| formula | symmetry | case | method | result |
|---|---|---|---|---|
| Ag2Au2SiSe4 | C2 | temperature: 900, bands: hse06, carriers: holes, doping: 19 | AMSET without the carriers' screening of phonons (r2SCAN's bands fitted to HSE06's, with spin-orbit coupling) | S (AMSET, p = 10¹⁹ cm⁻³, T = 900 K) 372 μV K⁻¹; (S²σ)_max for hole doping (AMSET, T = 900 K) 6.9 μW/(cm K²); (S²σ)_max for hole doping along the highest-PF axis (AMSET, T = 900 K) 13.0 μW/(cm K²); thermoelectric power factor (PF) anisotropy ratio, best/worst axis, with hole doping optimized for the best axis (AMSET, T = 900 K) 6.0; p-type zT_max at 900 K for an assumed κ<sub>lat</sub> 0.49 |
| Br1 I1 Zr1 | Cm, monoclinic | temperature: 900, bands: hse06, carriers: holes, doping: 19 | AMSET without the carriers' screening of phonons (r2SCAN's bands fitted to HSE06's, with spin-orbit coupling) | S (AMSET, p = 10¹⁹ cm⁻³, T = 900 K) 465 μV K⁻¹; (S²σ)_max for hole doping (AMSET, T = 900 K) 52.3 μW/(cm K²); (S²σ)_max for hole doping along the highest-PF axis (AMSET, T = 900 K) 85.8 μW/(cm K²); thermoelectric power factor (PF) anisotropy ratio, best/worst axis, with hole doping optimized for the best axis (AMSET, T = 900 K) 60.5; p-type zT_max at 900 K for an assumed κ<sub>lat</sub> 2.61 |
| half-Heusler ZrPtPb | - | temperature: 900, bands: hse06, carriers: holes, doping: 19 | AMSET without the carriers' screening of phonons (r2SCAN's bands fitted to HSE06's, with spin-orbit coupling) | S (AMSET, p = 10¹⁹ cm⁻³, T = 900 K) 473 μV K⁻¹; (S²σ)_max for hole doping (AMSET, T = 900 K) 59.0 μW/(cm K²); (S²σ)_max for hole doping along the highest-PF axis (AMSET, T = 900 K) 59.0 μW/(cm K²); thermoelectric power factor (PF) anisotropy ratio, best/worst axis, with hole doping optimized for the best axis (AMSET, T = 900 K) 1.0; p-type zT_max at 900 K for an assumed κ<sub>lat</sub> 2.09 |
| silver scandium telluride (AgScTe<sub>2</sub>) | P6<sub>3</sub>mc, hexagonal | temperature: 900, bands: hse06, carriers: holes, doping: 19 | AMSET without the carriers' screening of phonons (r2SCAN's bands fitted to HSE06's, with spin-orbit coupling) | S (AMSET, p = 10¹⁹ cm⁻³, T = 900 K) 299 μV K⁻¹; (S²σ)_max for hole doping (AMSET, T = 900 K) 11.6 μW/(cm K²); (S²σ)_max for hole doping along the highest-PF axis (AMSET, T = 900 K) 11.9 μW/(cm K²); thermoelectric power factor (PF) anisotropy ratio, best/worst axis, with hole doping optimized for the best axis (AMSET, T = 900 K) 1.0; p-type zT_max at 900 K for an assumed κ<sub>lat</sub> 0.52 |
| YGeTe3 | Cmc21 | temperature: 900, bands: hse06, carriers: holes, doping: 19 | AMSET without the carriers' screening of phonons (r2SCAN's bands fitted to HSE06's, with spin-orbit coupling) | S (AMSET, p = 10¹⁹ cm⁻³, T = 900 K) 410 μV K⁻¹; (S²σ)_max for hole doping (AMSET, T = 900 K) 10.9 μW/(cm K²); (S²σ)_max for hole doping along the highest-PF axis (AMSET, T = 900 K) 13.7 μW/(cm K²); thermoelectric power factor (PF) anisotropy ratio, best/worst axis, with hole doping optimized for the best axis (AMSET, T = 900 K) 2.2; p-type zT_max at 900 K for an assumed κ<sub>lat</sub> 0.73 |
| lithium tantalum iodide (LiTaI<sub>6</sub>) | R-3, rhombohedral | temperature: 900, bands: hse06, carriers: holes, doping: 19 | AMSET without the carriers' screening of phonons (r2SCAN's bands fitted to HSE06's, with spin-orbit coupling) | S (AMSET, p = 10¹⁹ cm⁻³, T = 900 K) 417 μV K⁻¹; (S²σ)_max for hole doping (AMSET, T = 900 K) 4.9 μW/(cm K²); (S²σ)_max for hole doping along the highest-PF axis (AMSET, T = 900 K) 5.1 μW/(cm K²); thermoelectric power factor (PF) anisotropy ratio, best/worst axis, with hole doping optimized for the best axis (AMSET, T = 900 K) 1.0; p-type zT_max at 900 K for an assumed κ<sub>lat</sub> 0.34 |
| Na3HTe | Pm-3m | temperature: 900, bands: hse06, carriers: holes, doping: 19 | AMSET without the carriers' screening of phonons (r2SCAN's bands fitted to HSE06's, with spin-orbit coupling) | S (AMSET, p = 10¹⁹ cm⁻³, T = 900 K) 640 μV K⁻¹; (S²σ)_max for hole doping (AMSET, T = 900 K) 10.2 μW/(cm K²); (S²σ)_max for hole doping along the highest-PF axis (AMSET, T = 900 K) 10.2 μW/(cm K²); thermoelectric power factor (PF) anisotropy ratio, best/worst axis, with hole doping optimized for the best axis (AMSET, T = 900 K) 1.0; p-type zT_max at 900 K for an assumed κ<sub>lat</sub> 0.76 |
| NaAlSn<sub>5</sub> intermetallic | P1, triclinic | temperature: 900, carriers: holes, doping: 19 | AMSET, without screening, in r2SCAN with spin-orbit coupling | S (AMSET, p = 10¹⁹ cm⁻³, T = 900 K) 510 μV K⁻¹ |
| Ba1 P1 Te3 | P2<sub>1</sub>/c, monoclinic | temperature: 900, bands: hse06, carriers: holes, doping: 19 | AMSET without the carriers' screening of phonons (r2SCAN's bands fitted to HSE06's, with spin-orbit coupling) | S (AMSET, p = 10¹⁹ cm⁻³, T = 900 K) 515 μV K⁻¹; (S²σ)_max for hole doping (AMSET, T = 900 K) 1.3 μW/(cm K²); (S²σ)_max for hole doping along the highest-PF axis (AMSET, T = 900 K) 1.5 μW/(cm K²); thermoelectric power factor (PF) anisotropy ratio, best/worst axis, with hole doping optimized for the best axis (AMSET, T = 900 K) 1.6; p-type zT_max at 900 K for an assumed κ<sub>lat</sub> 0.11 |
| antiperovskite K<sub>3</sub>AuO | - | temperature: 900, bands: hse06, carriers: holes, doping: 19 | AMSET without the carriers' screening of phonons (r2SCAN's bands fitted to HSE06's, with spin-orbit coupling) | S (AMSET, p = 10¹⁹ cm⁻³, T = 900 K) 700 μV K⁻¹; (S²σ)_max for hole doping (AMSET, T = 900 K) 5.1 μW/(cm K²); (S²σ)_max for hole doping along the highest-PF axis (AMSET, T = 900 K) 5.1 μW/(cm K²); thermoelectric power factor (PF) anisotropy ratio, best/worst axis, with hole doping optimized for the best axis (AMSET, T = 900 K) 1.0; p-type zT_max at 900 K for an assumed κ<sub>lat</sub> 0.43 |
| YCuTe2 | P3m1 | temperature: 900, bands: hse06, carriers: holes, doping: 19 | AMSET without the carriers' screening of phonons (r2SCAN's bands fitted to HSE06's, with spin-orbit coupling) | S (AMSET, p = 10¹⁹ cm⁻³, T = 900 K) 372 μV K⁻¹; (S²σ)_max for hole doping (AMSET, T = 900 K) 18.2 μW/(cm K²); (S²σ)_max for hole doping along the highest-PF axis (AMSET, T = 900 K) 18.6 μW/(cm K²); thermoelectric power factor (PF) anisotropy ratio, best/worst axis, with hole doping optimized for the best axis (AMSET, T = 900 K) 1.1; p-type zT_max at 900 K for an assumed κ<sub>lat</sub> 0.88 |
| CsCu3S2 | P-3m1 | temperature: 900, bands: hse06, carriers: holes, doping: 19 | AMSET without the carriers' screening of phonons (r2SCAN's bands fitted to HSE06's, with spin-orbit coupling) | S (AMSET, p = 10¹⁹ cm⁻³, T = 900 K) 514 μV K⁻¹; (S²σ)_max for hole doping (AMSET, T = 900 K) 6.9 μW/(cm K²); (S²σ)_max for hole doping along the highest-PF axis (AMSET, T = 900 K) 10.3 μW/(cm K²); thermoelectric power factor (PF) anisotropy ratio, best/worst axis, with hole doping optimized for the best axis (AMSET, T = 900 K) 52.9; p-type zT_max at 900 K for an assumed κ<sub>lat</sub> 0.46 |
| PaCoSn intermetallic | F-43m, cubic | temperature: 900, bands: hse06, carriers: holes, doping: 19 | AMSET without the carriers' screening of phonons (r2SCAN's bands fitted to HSE06's, with spin-orbit coupling) | S (AMSET, p = 10¹⁹ cm⁻³, T = 900 K) 412 μV K⁻¹; (S²σ)_max for hole doping (AMSET, T = 900 K) 77.2 μW/(cm K²); (S²σ)_max for hole doping along the highest-PF axis (AMSET, T = 900 K) 77.2 μW/(cm K²); thermoelectric power factor (PF) anisotropy ratio, best/worst axis, with hole doping optimized for the best axis (AMSET, T = 900 K) 1.0; p-type zT_max at 900 K for an assumed κ<sub>lat</sub> 2.82 |
| As3 Ge2 P1 | Pmm2, orthorhombic | temperature: 900, bands: hse06, carriers: holes, doping: 19 | AMSET without the carriers' screening of phonons (r2SCAN's bands fitted to HSE06's, with spin-orbit coupling) | S (AMSET, p = 10¹⁹ cm⁻³, T = 900 K) 494 μV K⁻¹; (S²σ)_max for hole doping (AMSET, T = 900 K) 38.4 μW/(cm K²); (S²σ)_max for hole doping along the highest-PF axis (AMSET, T = 900 K) 62.6 μW/(cm K²); thermoelectric power factor (PF) anisotropy ratio, best/worst axis, with hole doping optimized for the best axis (AMSET, T = 900 K) 3.6; p-type zT_max at 900 K for an assumed κ<sub>lat</sub> 1.95 |
| Ga1 Sb1 Te1 | Pnma, orthorhombic | temperature: 900, bands: hse06, carriers: holes, doping: 19 | AMSET without the carriers' screening of phonons (r2SCAN's bands fitted to HSE06's, with spin-orbit coupling) | S (AMSET, p = 10¹⁹ cm⁻³, T = 900 K) 398 μV K⁻¹; (S²σ)_max for hole doping (AMSET, T = 900 K) 6.7 μW/(cm K²); (S²σ)_max for hole doping along the highest-PF axis (AMSET, T = 900 K) 14.9 μW/(cm K²); thermoelectric power factor (PF) anisotropy ratio, best/worst axis, with hole doping optimized for the best axis (AMSET, T = 900 K) 25.6; p-type zT_max at 900 K for an assumed κ<sub>lat</sub> 0.52 |
| rutile TiO<sub>2</sub> | - | temperature: 900, bands: hse06, carriers: holes, doping: 19 | AMSET without the carriers' screening of phonons (r2SCAN's bands fitted to HSE06's, with spin-orbit coupling) | S (AMSET, p = 10¹⁹ cm⁻³, T = 900 K) 483 μV K⁻¹; (S²σ)_max for hole doping (AMSET, T = 900 K) 4.1 μW/(cm K²); (S²σ)_max for hole doping along the highest-PF axis (AMSET, T = 900 K) 4.4 μW/(cm K²); thermoelectric power factor (PF) anisotropy ratio, best/worst axis, with hole doping optimized for the best axis (AMSET, T = 900 K) 1.3; p-type zT_max at 900 K for an assumed κ<sub>lat</sub> 0.27 |